Al in Fm-3m, Cr on Al's site at the coherent twin boundary on (111) | PBEsol on r2SCAN geometries (remark: not checked against measurements; the reference site may not be converged; this method finds another magnetic state) | segregation energy at the site closest to the fault plane (negative = bound) 0.031 eV | segregation energy at the lowest-energy site near the fault (negative = bound) 0.027 eV
iridium in Fm-3m, Nb substituting for Ir at the (111) coherent twin boundary | PBEsol on r2SCAN geometries (remark: not checked against measurements; the reference site may not be converged) | segregation energy at the site closest to the fault plane (negative = bound) -0.118 eV | segregation energy at the lowest-energy site near the fault (negative = bound) -0.156 eV